First-principles data

3C-SiC in F-43m, N on C's site next to a vacancy of Si, 3C polytype, charge -1, spin 1, about C3v symmetry, nucleus: Si with 4 C at 1.82 to 1.91 Å, 1.82 Å from the atom with the most spin, mean of 3 alike; HSE06 (remark: the isotropic part lacks core polarization); principal ²⁹Si hyperfine value (smallest in size) 12.8 MHz; principal ²⁹Si hyperfine value (middle in size) 12.9 MHz; principal ²⁹Si hyperfine value (largest in size) 13.2 MHz